At the r²SCAN level, Li₅GeP₃ in P2₁/c shows a distance to the next valence band of 0.00 eV.